Nb9AuIn [R3m] / PBEsol / density: 9.77 g cm⁻³ / energy relative to competing phases: 97 meV/atom / DOS at the Fermi level: 1.02 per eV per atom
Na5Ca3SbN [P4mm] / r²SCAN / density: 2.12 g cm⁻³ / energy relative to competing phases: 44 meV/atom / cohesive energy (E_coh): 2.51 eV per atom / DOS at the Fermi level: 0.26 per eV per atom
CrVO2(OH)2 [C2/m] / r²SCAN+U+rVV10 / density: 3.96 g cm⁻³ / energy relative to competing phases: 19 meV/atom
Cu2ZnTiSe4 [P-42m] / r²SCAN / density: 5.28 g cm⁻³ / energy relative to competing phases: 132 meV/atom / cohesive energy (E_coh): 3.66 eV per atom
ThPo7O16 [Fm-3m] / r²SCAN / density: 9.89 g cm⁻³ / energy relative to competing phases: 69 meV/atom / cohesive energy (E_coh): 4.18 eV per atom
Ru2B [P63/mmc] / r²SCAN / density: 10.45 g cm⁻³ / energy relative to competing phases: 60 meV/atom / cohesive energy (E_coh): 6.44 eV per atom / DOS at the Fermi level: 0.46 per eV per atom
Ni2In2GaSnO8 [Cm] / r²SCAN / density: 6.57 g cm⁻³ / energy relative to competing phases: 130 meV/atom / cohesive energy (E_coh): 4.63 eV per atom / DOS at the Fermi level: 0.17 per eV per atom
Rh3Bi2S2 [R-3m] / r²SCAN / density: 9.72 g cm⁻³ / energy relative to competing phases: 56 meV/atom / cohesive energy (E_coh): 4.21 eV per atom / DOS at the Fermi level: 0.47 per eV per atom
Sc3Zr3CoIn2 [P-62m] / PBEsol / density: 6.14 g cm⁻³ / energy relative to competing phases: 18 meV/atom / DOS at the Fermi level: 1.14 per eV per atom
HfVO4 [C2/m] / r²SCAN+U / density: 6.25 g cm⁻³ / energy relative to competing phases: 48 meV/atom
BaLaSn2O6 [R32] / r²SCAN+rVV10 / density: 7.00 g cm⁻³ / energy relative to competing phases: 169 meV/atom / cohesive energy (E_coh): 5.58 eV per atom / DOS at the Fermi level: 0.10 per eV per atom
Be6B2S [Immm] / r²SCAN / density: 2.19 g cm⁻³ / energy relative to competing phases: 164 meV/atom / cohesive energy (E_coh): 4.38 eV per atom / DOS at the Fermi level: 0.03 per eV per atom
Sr2PtAu [Fm-3m] / r²SCAN+rVV10 / density: 9.29 g cm⁻³ / cohesive energy (E_coh): 4.23 eV per atom / DOS at the Fermi level: 0.50 per eV per atom
CaCuO2 [Cmcm] / r²SCAN+U+rVV10 / density: 4.57 g cm⁻³ / energy relative to competing phases: 26 meV/atom
B2SeS [P-3m1] / r²SCAN+D4 / density: 3.61 g cm⁻³ / energy relative to competing phases: 35 meV/atom
Cu2In3Al [P4/nmm] / r²SCAN / density: 7.10 g cm⁻³ / energy relative to competing phases: 38 meV/atom / cohesive energy (E_coh): 3.18 eV per atom / DOS at the Fermi level: 0.29 per eV per atom
CaAl2 [P6/mmm] / r²SCAN+rVV10 / density: 2.32 g cm⁻³ / energy relative to competing phases: 85 meV/atom / cohesive energy (E_coh): 3.53 eV per atom / DOS at the Fermi level: 0.41 per eV per atom [experiment: CaAl2 (Fd-3m): density 2.405 g/cm³ (X-ray density)]
Mg2Al2Ta2O9 [P-3c1] / r²SCAN / density: 6.73 g cm⁻³ / energy relative to competing phases: 177 meV/atom / cohesive energy (E_coh): 6.39 eV per atom
GeSi11C12 [P-4m2] / r²SCAN / density: 3.48 g cm⁻³ / energy relative to competing phases: 36 meV/atom / cohesive energy (E_coh): 6.34 eV per atom
Mn2HS [Cmcm] / r²SCAN / density: 4.21 g cm⁻³ / energy relative to competing phases: 130 meV/atom / cohesive energy (E_coh): 3.39 eV per atom / DOS at the Fermi level: 0.17 per eV per atom
Sr3DyO4 [C2/m] / r²SCAN+rVV10 / density: 6.42 g cm⁻³ / energy relative to competing phases: 85 meV/atom / DOS at the Fermi level: 0.19 per eV per atom
Hf5Zr3Ti [P-62m] / r²SCAN / density: 10.25 g cm⁻³ / cohesive energy (E_coh): 5.94 eV per atom / DOS at the Fermi level: 0.735 per eV per atom
Ag4CuI5 [C2/m] / r²SCAN+rVV10 / density: 6.08 g cm⁻³ / energy relative to competing phases: 11 meV/atom / cohesive energy (E_coh): 2.65 eV per atom [experiment: Ag4CuI5 (miersite, F-43m): density 5.64 g/cm³]
Si31C33 [P-43m] / HSEsol / density: 3.28 g cm⁻³ / energy relative to competing phases: 49 meV/atom
BaAgCuAlSe4 [I-4] / r²SCAN+rVV10 / density: 5.50 g cm⁻³ / energy relative to competing phases: 44 meV/atom / cohesive energy (E_coh): 4.01 eV per atom / DOS at the Fermi level: 0.28 per eV per atom
Si2Te3 (silicon telluride) [C2] / r²SCAN / density: 4.23 g cm⁻³ / energy relative to competing phases: 24 meV/atom / cohesive energy (E_coh): 3.33 eV per atom [experiment: Si2Te3 (P-31c): density 4.39 g/cm³]
Cu2MgO4 [P2/m] / r²SCAN+U / density: 4.12 g cm⁻³ / energy relative to competing phases: 173 meV/atom
Ga2S [P-3m1] / HSE06+D3 / density: 5.35 g cm⁻³ / energy relative to competing phases: 226 meV/atom [experiment: Ga2S (hexagonal): density 4.2 g/cm³]
BeP2N4 (beryllium phosphorus nitride) [I-42d] / r²SCAN / density: 3.54 g cm⁻³ / energy relative to competing phases: 130 meV/atom / cohesive energy (E_coh): 4.96 eV per atom
HgGaAlGeAs4 [Pc] / r²SCAN / density: 5.80 g cm⁻³ / energy relative to competing phases: 43 meV/atom / cohesive energy (E_coh): 3.03 eV per atom
V6GaAs [P4/mmm] / r²SCAN+rVV10 / density: 6.92 g cm⁻³ / energy relative to competing phases: 172 meV/atom / cohesive energy (E_coh): 4.69 eV per atom / DOS at the Fermi level: 0.89 per eV per atom
Li5SiSb4 [P4/m] / r²SCAN / density: 4.54 g cm⁻³ / energy relative to competing phases: 136 meV/atom / cohesive energy (E_coh): 2.64 eV per atom / DOS at the Fermi level: 0.24 per eV per atom